Calculated properties

Compound	Symmetry	Case	Method	Remark	Result
Ga2AlAs3	Cm	-	PBE	-	volume 24 Å³/atom
ordered Na0.5Li0.5MgF3	Amm2	under 2.5 GPa	MS2	-	hole mass (harmonic mean over directions) 2.228 m_e
In3Ga3P5As	P3m1	shear strain of +4.5% between the [1-100] and [0001] directions	PBE	-	energy relative to the unstrained cell 4.658 meV/atom; shear stress 1.360 GPa
ordered Cd0.25Hg0.25Zn0.5S	Cm	(100) biaxial strain, ε = -2%	AM05	-	electron effective mass 0.12 m_e
ordered ThNBr0.5Cl0.5	P2_1/m	(001) biaxial strain, ε = -1.5%	MACE-MPA-0 (machine-learned potential)	-	energy relative to the unstrained cell 4.147 meV/atom; mean in-plane stress, positive in tension -2.156 GPa
Ge	-	atomically thin sheet	PBEsol	doubtful	work function 4.6 eV
Ti3Mo3C2O4	P-3m1	-	vdW-DF-C09	doubtful: the average over energy may be far from the value at the Fermi level itself, and can even change the other way	density of states within about 0.4 eV of the Fermi level 0.526 states/eV per atom
AlB3N3P	Pmm2	-	PBE0@PBE	-	theoretical band gap 3.1 eV
InGa3Se4	P3m1	-0.5% biaxial strain in the (0001) plane	HSE06@PBE	-	theoretical smallest direct gap 1.352 eV
NaBe2BO3F2	R32	-	GW (G0W0@PBE)	-	theoretical band gap 8.8 eV
Ge2SiN4	Cc	(010) biaxial strain, ε = -4.5%	PBE0@PBE	-	theoretical band gap 4.8 eV
CuFeSeTe	R3m	-	PET-OMat-S (machine-learned potential)	-	elastic constant C44 30.29 GPa; Poisson's ratio (Hill average) 0.333; longitudinal speed of sound in a polycrystal 3.691 km/s; transverse speed of sound in a polycrystal 1.849 km/s; elastic Debye temperature 232.2 K